Simulation summary

Calculations on WTa2CN2 [Pm, No. 6] with hybrid DFT (HSE06) yield an E_form of -0.71 eV per atom.
Calculations on AlGa4N4As [Imm2, No. 44] with rMS-RPBEl yield an E_form of -0.33 eV per atom.